Computed values

(110)-oriented PbBi2V2MoO12 surface (P-4)
functional: r²SCAN
specific surface energy: 0.37 J/m^2

(010)-oriented CuBe2AlS4 surface (Pmn21)
functional: r²SCAN
specific surface energy: 0.52 J/m^2

(0001)-oriented BaTb2Rh3Ir3 surface (P-3m1)
functional: r²SCAN
specific surface energy: 0.76 J/m^2

(210)-oriented CsGe surface (P-43n)
functional: r²SCAN
specific surface energy: 0.25 J/m^2

(102)-oriented ZnBeS2 surface (I-42d)
functional: r²SCAN
specific surface energy: 0.60 J/m^2

(101)-oriented Ag16Mg7SnGe8Se32 surface (P-4)
functional: r²SCAN
specific surface energy: 0.38 J/m^2

(10-1)-oriented Bi4As3Se surface (Pm)
functional: RPBE
specific surface energy: 0.08 J/m^2

(011)-oriented Sc2Fe3Co surface (Cmcm)
functional: r²SCAN
specific surface energy: 2.16 J/m^2

Ba3Si4Te (Pnma), (121) surface
functional: r²SCAN
specific surface energy: 0.40 J/m^2

(101)-oriented Ir4B3H surface (I4/mcm)
functional: PBEsol
remark: perhaps lowered by a distortion
specific surface energy: 0.58 J/m^2

(111)-oriented Zr2WRu5B2 surface (P4/mbm)
functional: r²SCAN
specific surface energy: 3.08 J/m^2

(211)-oriented ordered GaSb0.5P0.5 surface (I-42d)
functional: r²SCAN
specific surface energy: 0.74 J/m^2

(CO2)(SO2F2) (Cmm2), (001) surface
functional: r²SCAN+rVV10
specific surface energy: 0.12 J/m^2

(-111)-oriented Ag23PbHgO4(PO4)7 surface (P1)
functional: r²SCAN
specific surface energy: 0.45 J/m^2

(114)-oriented NbP surface (I41md)
functional: r²SCAN
specific surface energy: 2.46 J/m^2

(100)-oriented LaSb3S6 surface (P21/m)
functional: r²SCAN+rVV10
specific surface energy: 0.28 J/m^2

LaPdSb (P63mc), (11-24) surface
functional: r²SCAN
specific surface energy: 0.92 J/m^2

(0001)-oriented NiAl2GeO6 surface (R3)
functional: r²SCAN+U
remark: may be polar
specific surface energy: 1.76 J/m^2

(010)-oriented Ir2CuB surface (Cmcm)
functional: r²SCAN
specific surface energy: 1.94 J/m^2

(11-22)-oriented TbIr3B2 surface (P6/mmm)
functional: r²SCAN
specific surface energy: 2.09 J/m^2

(012)-oriented La3SmNi4 surface (Pm), non-spin-polarized
functional: r²SCAN
specific surface energy: 0.92 J/m^2

ZnGa2TeSe3 (P1), (100) surface
functional: r²SCAN+rVV10
specific surface energy: 0.66 J/m^2

(11-20)-oriented PbGe51 surface (R3)
functional: r²SCAN
specific surface energy: 0.89 J/m^2

(110)-oriented B20 CoSi surface, non-spin-polarized
functional: r²SCAN+rVV10
specific surface energy: 2.48 J/m^2

(010)-oriented BaPd surface (Cmcm)
functional: PBEsol
specific surface energy: 0.34 J/m^2

(111)-oriented Th2InSb surface (Fm-3m)
functional: r²SCAN+rVV10
specific surface energy: 0.95 J/m^2

(10-10)-oriented Zr5Al3C surface (P63/mcm)
functional: r²SCAN
specific surface energy: 1.70 J/m^2

LuGa3 (P63/mmc), (10-10) surface
functional: r²SCAN
specific surface energy: 1.07 J/m^2

Pt4CuAl (Cmmm), (001) surface
functional: PBEsol
specific surface energy: 2.22 J/m^2

Sr2PtO4 (I41/acd), (001) surface
functional: r²SCAN
specific surface energy: 0.66 J/m^2

(010)-oriented Ba2MoO5 surface (Pna21)
functional: r²SCAN
specific surface energy: 0.48 J/m^2

(111)-oriented cubic AlV2O4 surface
functional: r²SCAN
specific surface energy: 2.22 J/m^2